## CH₂C(O)CC(C)O adsorbed on the Mo (321) facet
rev-vdW-DF2 results
shortest bond from adsorbate C to surface Mo: 2.11 Å
shortest bond from adsorbate O to surface Mo: 2.14 Å
shortest bond from adsorbate H to surface Mo: 2.07 Å
longest C-C bond length within the adsorbate: 1.47 Å
longest C-O bond length within the adsorbate: 1.40 Å
longest C-H bond length within the adsorbate: 1.15 Å